Calculated properties

crystal	system	method	remark	net Cu atom uptake per ALD cycle at 100 °C [atoms/nm²]	net Cu atom uptake per ALD cycle at 200 °C [atoms/nm²]	net Cu atom uptake per ALD cycle at 300 °C [atoms/nm²]
[Cu(Me-amd)]2/(CH3)3CNH2 thermal ALD of Cu on Cu(111)	doses: 10 Pa for 2 s then 100 Pa for 10 s, with 5 s purges, Me-amd: N,N'-dimethylacetamidinate	a mean-field microkinetic model on r2SCAN+rVV10//rev-vdW-DF2 (worse than guessing on published processes)	this model missed its lab check; the precursor already loosens a ligand as it lands; the model has no sink for the precursor's carbon, so any that stays limits growth; unlimited, CVD-like growth from an endless supply of gas	1.8	73	34000